Simulation summary

Q: What does PET-MAD-S 1.6 (machine-learned potential) give for a neutral platinum monovacancy in CdI2-type PtSe2 (Se-rich limit, 27-atom supercell) (remark: doubtful: it includes the strain energy of another functional's geometry)?
A: The formation enthalpy is 0.95 eV.

Q: What does DFT (LDA) give for a neutral barium monovacancy in BaAg2TiS4 (#23) (32-atom cell, chemical potentials of the pure elements)?
A: The formation enthalpy is 5.96 eV.

Q: What does DFT (r2SCAN) give for neutral lead on the selenium site (site 1 of 2) in Pb5S2Se3 (#12) (30-atom cell, chemical potentials of the pure elements) (remark: doubtful)?
A: The formation enthalpy is 2.93 eV.

Task: estimate the DFT-PBE result for a neutral Al vacancy in TiNbRu4Al2 (R-3m) (32-atom cell, from the pure elements).
Answer: formation enthalpy 4.93 eV

Q: What does DFT-PBE give for a neutral phosphorus monovacancy (next to 3 Mo, 1 Ta and 2 W) in TaWMo2P4 (#8) (24-atom cell, chemical potentials of the pure elements)?
A: The formation enthalpy is 3.15 eV.

Q: What does DFT-PBEsol give for a neutral Cd vacancy (next to 3 Se and 1 Te) in Cd4SSe2Te (P3m1) (32-atom cell, from the pure elements) (remark: doubtful: it includes the strain energy of another functional's geometry)?
A: The formation enthalpy is 3.03 eV.

Task: estimate the DFT-PBE result for a neutral Mg-on-Cd antisite in Mg2CdZnO4 (P4/mmm) (32-atom cell, from the pure elements).
Answer: formation enthalpy -4.40 eV

Task: estimate the PBE+D3(BJ) result for neutral rhenium on the molybdenum site in MoReS4 (#51) (24-atom cell, chemical potentials of the pure elements).
Answer: formation enthalpy 1.57 eV